| Compound | Symmetry | Case | Method | Remark | Result |
|---|---|---|---|---|---|
| baddeleyite-type hafnium dioxide | - | Sn substituting for Hf next to Si substituting for Hf, charge +1, spin 1/2, about C1 symmetry, nucleus: Hf with 7 O at 2.02 to 2.31 Å, 2.14 Å from the atom with the most spin | PBEsol on HSE06 geometries | - | net spin on the atom (in its Voronoi cell) -0.004 electrons |
| m-zirconium oxide | - | Ti substituting for Zr, charge -1, spin 1/2, about C1 symmetry, nucleus: Ti with 7 O at 2.03 to 2.34 Å, part of the defect and with the most spin | HSE06 | - | net spin on the atom (in its Voronoi cell) 0.903 electrons; net s spin on the atom (in its PAW sphere) 0.005 electrons; net p spin on the atom (in its PAW sphere) 0.006 electrons; net d spin on the atom (in its PAW sphere) 0.871 electrons |
| 4H-SiC | P63mc | Al on Si's site next to Al on Si's site, 4H polytype, charge -1, spin 1/2, on the hexagonal site of Si and the hexagonal site of Si, about Cs symmetry, nucleus: Si with 4 C at 1.87 to 1.90 Å, 4.77 Å from the atom with the most spin, mean of 2 alike | r²SCAN on HSE06 geometries | - | net spin on the atom (in its Voronoi cell) 0.008 electrons |
| diamond cubic silicon | Fd-3m, no. 227 | Li interstitial defect next to a Pt substitutional, charge 0, spin 1/2, about C1 symmetry, nucleus: Si with 4 Si at 2.34 to 2.36 Å, 3.81 Å from the atom with the most spin | r²SCAN on HSE06 geometries | the ground state is unsure | net spin on the atom (in its Voronoi cell) 0.033 electrons |